Computed values

Formula, Space group, Method, DD-r2SCANH minimum direct gap minus fundamental gap [eV]
CaCu2S2, "P-3m1, #164", DD-r²SCANH with spin-orbit coupling, 0.00